Computed values

## 4H-SiC (space group No. 186), complex formed by a vanadium dopant on a Si site and a Mg dopant on a Si site, in its lowest form at each charge
HSE06 results
remark: its two charges lie on unlike sites or axes; not checked against measurements
transition level above valence band (-1/-2): 2.03 eV
pressure coefficient of the transition level's height above the valence band (-1/-2): 15 meV/GPa
pressure coefficient of the transition level's depth below the conduction band (-1/-2): -12 meV/GPa

## m-HfO2, V_O–S_O center, on the O site with 3 Hf neighbours at a mean 2.08 Å and the O site with 3 Hf neighbours at a mean 2.08 Å, net spin 1 μB at charge -1 and 0 μB at charge -2
DD-r2SCAN results
remark: it has rearranged away from the named sites; one charge is never the lowest (negative U)
transition level above valence band (-1/-2): 5.92 eV
transition level below conduction band (-1/-2): 0.66 eV